The (11-20) face of potassium lutetium fluoride KLuF4 (R-3m) (slab thickness = 5.8 Å) was studied in optB88-vdW, where its EA equals 2.31 eV.
The (11-20) surface of rhombohedral LaAlO3 (R-3c) (8.0 Å film) was studied in GGA-PBEsol, where its EA equals 2.45 eV.
Within WC, the (101) face of indium telluride InTe (I4/mcm) (slab thickness = 5.4 Å) is found to have an EA of 4.03 eV.
The (11-20) surface of InGaBAs3 (P3m1) (7.9 Å film) was studied in GGA-PBE, where its EA equals 4.12 eV.
Within HSE06@PBE, the (110) face of chalcopyrite CaGeN2 (slab thickness = 7.7 Å) is found to have an EA of 2.24 eV.
A two-dimensional crystal of orthorhombic MoO3 (layer number N = 1) was studied in LDA, where its EA equals 7.12 eV. Experimentally, MoO3 (Pnma) has an electron affinity of 6.4 eV.
A slab model of the (001) surface of barium lanthanum hafnium oxide BaLa2HfO6 (about 9 Å thick, orientation given in the ordered crystal's axes, with yttrium in place of the outermost lanthanum) was studied in GGA-PBE, where its EA equals 1.54 eV.
Within PBE+D3(BJ), the (10-11) face of calcium cadmium antimonide CaCd2Sb2 (P-3m1) (slab thickness = 10.6 Å) is found to have an EA of 3.79 eV.